Task: estimate the PBEsol on r²SCAN+rVV10 geometries result for a ferroelectric o-phase (Pca21) Hf0.5Zr0.5O2 (111) layer between two grounded Ru (0001) contacts (6 cation planes thick, ordered alloy, hcp Ru strained to fit the film, abrupt single-domain model, polarization counted from cubic fluorite, with 1/2 N added for each outermost cation at its top interface) (remark: not checked against measurements).
Answer: polarisation-induced change in mean electron barrier Δφ_n (both interfaces, up state minus down state) -0.04 eV and ΔE (P_up state minus P_down state) -0.46 J/m²

Task: estimate the r²SCAN+rVV10 result for a short-circuited Pt(001)/PbTiO3(001)/Pt(001) capacitor with a tetragonal P4mm film (17 cation planes thick, ending in TiO2, fcc Pt strained to fit the film, abrupt single-domain model, with Hf in place of all the outermost cations at its top interface) (remark: not checked against measurements).
Answer: polarisation-induced change in mean electron barrier Δφ_n (both interfaces, up state minus down state) 0.86 eV, ΔE (P_up state minus P_down state) -0.98 J/m² and top-electrode voltage needed to cancel the built-in energy bias between the two polarities, to first order 0.51 V

Q: What does RPBE on r²SCAN+rVV10 geometries give for a ferroelectric o-phase (Pca21) Hf0.5Zr0.5O2 (001) layer between two grounded W (110) contacts (ordered-alloy slab of 8 cation planes, bcc W strained to fit the slab, abrupt single-domain approximation, polarization with respect to cubic fluorite, 1/2 O introduced per terminating cation at the upper interface) (remark: not checked against measurements)?
A: The polarisation-induced change in mean electron barrier Δφ_n (both interfaces, up state minus down state) is -0.29 eV and the ΔE (P_up state minus P_down state) is 0.03 J/m².

Q: What does LDA on r²SCAN+rVV10 geometries give for a ferroelectric o-phase (Pca21) Hf0.5Zr0.5O2 (001) layer between two grounded Mo (110) contacts (8 cation planes thick, ordered alloy, bcc Mo strained to fit the film, abrupt single-domain model, polarization counted from cubic fluorite, with Y in place of all the outermost cations and 1/2 O removed for each outermost cation at its top interface) (remark: not checked against measurements)?
A: The polarisation-induced change in mean electron barrier Δφ_n (both interfaces, up state minus down state) is -0.92 eV and the ΔE (P_up state minus P_down state) is -0.77 J/m².